DFT results

| formula | case | functional | remark | result |
|---|---|---|---|---|
| amorphous InGaZnO4 of low density (5.24 g/cm³) | Zn atom (bonded to 4 O; 2.35 Å from the defect) at interstitial H (charge +1; as a hydroxyl; nearest metals Zn at 2.4 Å, Zn at 2.4 Å, In at 2.7 Å, In at 2.7 Å and In at 2.7 Å) | LAK on r²SCAN geometries | such values missed their lab check; a learned potential made the glass | quadrupole coupling C_Q of ⁶⁷Zn 21.7 MHz |
| amorphous phase of In-Ga-Zn-O with 2:2:1 cation stoichiometry | Zn atom (bonded to 6 O; to 5 O without the defect; 2.59 Å from the defect) at interstitial H (charge +1; as a hydroxyl; nearest metals Zn at 2.4 Å, Zn at 2.6 Å, In at 2.7 Å, In at 2.7 Å and In at 2.8 Å) | HSE06 on r²SCAN geometries | such values missed their lab check; a learned potential made the glass | quadrupole coupling C_Q of ⁶⁷Zn -14.7 MHz |
| amorphous phase of In-Ga-Zn-O with 1:3:2 cation stoichiometry | Zn atom (bonded to 4 O; 3.57 Å from the defect) at an O vacancy holding one H (charge +1; as H on metal; the missing O was bonded to 2 Ga and 1 Zn; nearest metals Ga at 1.9 Å, Zn at 1.9 Å, Ga at 2.4 Å, Ga at 3.7 Å and Zn at 3.9 Å) | r²SCAN | such values missed their lab check; a learned potential made the glass | quadrupole coupling C_Q of ⁶⁷Zn -14.8 MHz; field-gradient asymmetry η 0.73 |
| amorphous phase of In-Ga-Zn-O with 1:2:1 cation stoichiometry | Zn atom (bonded to 4 O; to 5 O without the defect; 3.63 Å from the defect) at an O vacancy holding two H (charge +2; as one H on metal and a hydroxyl; the missing O was bonded to 1 In, 2 Ga and 1 Zn; nearest metals Ga at 1.7 Å, Ga at 2.2 Å, In at 2.4 Å, Zn at 2.5 Å and Zn at 3.6 Å) | HSE06 on r²SCAN geometries | such values missed their lab check; a learned potential made the glass; the sign means little, as η is near 1 | quadrupole coupling C_Q of ⁶⁷Zn 31.7 MHz |
| amorphous phase of In-Ga-Zn-O with 1:1:4 cation stoichiometry | Zn atom (bonded to 4 O at 1.94 to 2.06 Å), no defects, quench #2 | HSE06 on r²SCAN geometries | such values missed their lab check; a learned potential made the glass | quadrupole coupling C_Q of ⁶⁷Zn 12.9 MHz |
| amorphous Ga-Zn-O with Ga:Zn = 1:5 | Zn atom (bonded to 4 O; 2.50 Å from the defect) at interstitial H (charge -1; as a hydroxyl; nearest metals Zn at 2.5 Å, Zn at 2.6 Å, Zn at 2.7 Å, Zn at 3.0 Å and Zn at 3.0 Å) | HSE06 on r²SCAN geometries | such values missed their lab check; a learned potential made the glass; it may ionize in a larger cell; metals trap two of the electrons, and in HSE06 such forms are almost never as stable as charge +1; the sign means little, as η is near 1 | quadrupole coupling C_Q of ⁶⁷Zn -32.5 MHz |
| amorphous In-Ga-Zn oxide (In:Ga:Zn = 2:1:2) | Zn atom (bonded to 4 O; 3.21 Å from the defect) at interstitial H (charge -1; as H on metal; nearest metals In at 1.8 Å, In at 2.0 Å, In at 3.0 Å, Ga at 3.0 Å and Zn at 3.2 Å) | LAK on r²SCAN geometries | such values missed their lab check; a learned potential made the glass; usually not the lowest form at this charge | quadrupole coupling C_Q of ⁶⁷Zn -17.9 MHz |
| amorphous Ga-Zn oxide (Ga:Zn = 1:2) | Zn atom (bonded to 4 O; 2.81 Å from the defect) at interstitial H (charge +1; as a hydroxyl; nearest metals Zn at 2.5 Å, Zn at 2.7 Å, Zn at 2.8 Å, Ga at 2.8 Å and Ga at 3.1 Å) | HSE06 on r²SCAN geometries | such values missed their lab check; a learned potential made the glass; includes a lasting rearrangement of the glass | quadrupole coupling C_Q of ⁶⁷Zn -27.5 MHz |
| amorphous In-Zn oxide (In:Zn = 1:5) | Zn atom (with a share of the trapped electrons; neighbours O at 1.96 and 1.96 Å; nearest metal Zn at 2.47 Å; 1.36 Å from the defect) at an O vacancy (charge 0; the missing O was bonded to 4 Zn; nearest metals Zn at 1.4 Å, Zn at 1.7 Å, Zn at 2.1 Å, Zn at 2.5 Å and Zn at 3.6 Å) | LAK on r²SCAN geometries | such values missed their lab check; a learned potential made the glass | quadrupole coupling C_Q of ⁶⁷Zn 42.2 MHz; field-gradient asymmetry η 0.19 |
| amorphous phase of In-Ga-Zn-O with 1:3:6 cation stoichiometry | Zn atom (bonded to 5 O at 1.94 to 2.25 Å), no defects, quench #1 | r²SCAN | such values missed their lab check; a learned potential made the glass | quadrupole coupling C_Q of ⁶⁷Zn -20.5 MHz; field-gradient asymmetry η 0.29 |
| amorphous In-Ga-Zn oxide (In:Ga:Zn = 1:1:2) | Zn atom (bonded to 4 O; 2.58 Å from the defect) at an O vacancy (charge +2; the missing O was bonded to 2 Ga and 1 Zn; nearest metals Zn at 1.9 Å, Ga at 2.2 Å, Zn at 2.5 Å, Zn at 2.6 Å and Ga at 2.9 Å) | HSE06 on r²SCAN geometries | such values missed their lab check; a learned potential made the glass; includes a lasting rearrangement of the glass | quadrupole coupling C_Q of ⁶⁷Zn 24.6 MHz |
| amorphous In-Ga-Zn oxide (In:Ga:Zn = 2:1:1) | Zn atom (bonded to 4 O; 2.95 Å from the defect) at an O vacancy holding one H (charge +1; as H on metal; the missing O was bonded to 2 In, 1 Ga and 1 Zn; nearest metals In at 2.1 Å, Zn at 2.2 Å, In at 2.2 Å, Ga at 2.5 Å and Zn at 3.0 Å) | LAK on r²SCAN geometries | such values missed their lab check; a learned potential made the glass | quadrupole coupling C_Q of ⁶⁷Zn 23.3 MHz |
| amorphous phase of In-Ga-Zn-O with 2:1:3 cation stoichiometry | Zn atom (bonded to 4 O; to 5 O without the defect; 2.34 Å from the defect) at interstitial H (charge +1; as a hydroxyl; nearest metals Zn at 2.3 Å, Zn at 2.3 Å, Zn at 2.7 Å, Zn at 2.7 Å and Ga at 2.8 Å) | r²SCAN | such values missed their lab check; a learned potential made the glass | quadrupole coupling C_Q of ⁶⁷Zn 23.0 MHz; field-gradient asymmetry η 0.65 |
| amorphous In-Zn-O with In:Zn = 1:3 | Zn atom (bonded to 4 O; 3.23 Å from the defect) at interstitial H (charge -1; as a hydroxyl; nearest metals Zn at 2.3 Å, Zn at 2.4 Å, In at 2.7 Å, Zn at 2.7 Å and Zn at 2.8 Å) | r²SCAN | such values missed their lab check; a learned potential made the glass; it may ionize in a larger cell; metals trap two of the electrons, and in HSE06 such forms are almost never as stable as charge +1 | quadrupole coupling C_Q of ⁶⁷Zn 18.1 MHz; field-gradient asymmetry η 0.73 |
| amorphous phase of In-Ga-Zn-O with 5:1:6 cation stoichiometry | Zn atom (with a share of the trapped electrons; neighbours O at 1.91, 2.12 and 2.13 Å; nearest metal Zn at 2.39 Å; 4.11 Å from the defect) at interstitial H (charge -1; as a hydroxyl; nearest metals Zn at 2.3 Å, Zn at 2.4 Å, Zn at 2.8 Å, Zn at 2.8 Å and In at 2.8 Å) | LAK on r²SCAN geometries | such values missed their lab check; a learned potential made the glass; it may ionize in a larger cell; metals trap two of the electrons, and in HSE06 such forms are almost never as stable as charge +1; includes a lasting rearrangement of the glass | quadrupole coupling C_Q of ⁶⁷Zn -23.7 MHz; field-gradient asymmetry η 0.33 |
| amorphous phase of In-Ga-Zn-O with 2:3:1 cation stoichiometry | Zn atom (bonded to 4 O at 1.92 to 2.22 Å), no defects, quench #2 | HSE06 on r²SCAN geometries | such values missed their lab check; a learned potential made the glass | quadrupole coupling C_Q of ⁶⁷Zn 33.4 MHz |